Simulation summary

compound  space group  theory  result
FeTaTe<sub>2</sub>  P2<sub>1</sub>/c  r2SCAN+rVV10  abs(m<sub>spin</sub>) on Fe (SOC) 2.37 μB; abs(m<sub>spin</sub>) on Ta (SOC) 0.23 μB; net spin magnetisation including spin-orbit coupling 2.00 μB per formula unit
TlCu(CO3)(OH)  P63/m  r2SCAN+rVV10  C<sub>11</sub> 50.1 GPa; C<sub>12</sub> 15.7 GPa; C<sub>13</sub> 27.9 GPa; C<sub>33</sub> 68.1 GPa; C<sub>44</sub> 22.1 GPa
ordered Mg<sub>0.8</sub>Zn<sub>0.2</sub>Rh  P4/mmm  r²SCAN  incompressibility 138 GPa
BaPd<sub>3</sub>Ge<sub>2</sub>  P6/mmm  r²SCAN  Ba 5d partial density of states at the Fermi level per eV per Ba atom 1.28; Pd 4d partial density of states at the Fermi level per eV per Pd atom 0.30; Ge 4s partial density of states at the Fermi level per eV per Ge atom 0.10; Ge 4p partial density of states at the Fermi level per eV per Ge atom 0.56